DFT-HSE06 predicts that an Al vacancy near the interface of Si3N4 on the polar faces of Al0.25Ga0.75N (5.8 Å into the Al0.25Ga0.75N from interface 1, the metal face, (0001), of Al0.25Ga0.75N against Si3N4, at a site bonded to 4 N) (remark: one site in one model; a metastable level; the defect moves or rebonds away from this site; this method missed its lab check; includes rebonding) has an optical (vertical) defect level for charge +1 → 0, referenced to the valence band edge of Al0.25Ga0.75N of 2.93 eV, an energy gained by relaxing the defect in charge state 0 from the geometry of charge state +1 of 1.88 eV, an optical (vertical) defect level for charge 0 → +1, referenced to the valence band edge of Al0.25Ga0.75N of 0.52 eV, an energy gained by relaxing the defect in charge state +1 from the geometry of charge state 0 of 0.52 eV and a mass-weighted atomic displacement on charge capture or emission, ΔQ (+1/0) of 10.5 amu^½ Å.